W2MoO9 (space group Cmmm) / DFT (PBE) (remark: doubtful: it includes the strain energy of another functional's geometry) / energy of formation -2.0 eV per atom
HfSi5C6 (space group P3m1) / DFT (PBEsol) / energy of formation -0.2 eV per atom
Ge2Si2TaW (space group Cm) / DFT (PBEsol) / energy of formation -0.3 eV per atom
Pb2HfSnO6 (space group P4/mmm) / RPBE / energy of formation -1.8 eV per atom
α-PbO2-type SnO2 (space group Pbcn) / DFT (PBE) / energy of formation -1.6 eV per atom [experiment: SnO2 (tetragonal, P42/mnm): formation enthalpy -581 kJ/mol (293 K)]
AuInK6S4 (space group R-3) / DFT (PBEsol) / energy of formation -0.8 eV per atom
AgS2Zr (space group R3m) / SevenNet-l3i5 (machine-learned potential) / energy of formation -0.9 eV per atom
Ca2Mg3Si (space group R-3m) / DFT (PBE) / energy of formation -0.1 eV per atom